## ZrCuCsTe3 (space group #63)
r2SCAN+rVV10 results
width of the hyperbolic range of photon energy: 0.00 eV
chroma C*: 15
lightness L*: 68
redness a*: -3
yellowness b*: 15
share of sunlight that a flat surface absorbs: 66 %

## RhMgH (space group #123)
r2SCAN+rVV10 results
width of the hyperbolic range of photon energy: 0.00 eV
chroma C*: 5
lightness L*: 80
redness a*: -2
yellowness b*: 5
least plasma energy over polarisations: 3.88 eV

## SnY2C (space group #194)
r2SCAN+rVV10 results
width of the hyperbolic range of photon energy: 0.57 eV
chroma C*: 10
lightness L*: 77
redness a*: -3
yellowness b*: 9
least plasma energy over polarisations: 1.27 eV

## trigonal barium disilicide (space group #164)
r2SCAN results
width of the hyperbolic range of photon energy: 0.00 eV
chroma C*: 1
lightness L*: 70
redness a*: 0.00
yellowness b*: 1
least plasma energy over polarisations: 2.92 eV